crystal  space group  system  functional  result
orthorhombic TiGdO3  -  -  r2SCAN+rVV10  atomic volume 12 Å³ per atom
Ni2Zr2Hf3  C2/m, No. 12  -  r2SCAN meta-GGA  Wulff shape elongation 1.04; flatness of the equilibrium crystal shape 1.02; Wulff area fraction of the main facet family 28 %; average surface energy γ_avg of the Wulff particle 1.904 J m-2; formation energy at a particle size of 5 nm 0.025 eV atom⁻¹
Ag2FeSnSe4  Pmn21  -  r2SCAN meta-GGA  theoretical density 5.57 g/cc; formation energy with respect to competing phases 18 meV per atom; cohesion energy 3.29 eV atom⁻¹
SnSeS  P2_1/c, No. 14  -  r2SCAN+rVV10  net spin moment 0.0 Bohr magnetons per atom
Ba3MgTl  Pmc21  -  r2SCAN+rVV10  net spin moment 0.1 Bohr magnetons per atom
Ba2Ni5Ge4  C2/m  -  r2SCAN+rVV10  bulk modulus B 73 GPa
In2Se2S  I41md  interstitial In  r2SCAN+rVV10  partial atomic volume of a single added In atom 21.1 Å3; change in total magnetic moment of the cell on adding one In atom 0.00 μB
Pb31GeSe32  Pm-3m, No. 221  NSP calculation  r2SCAN+rVV10  theoretical density 8.15 g/cc; cohesion energy 3.57 eV atom⁻¹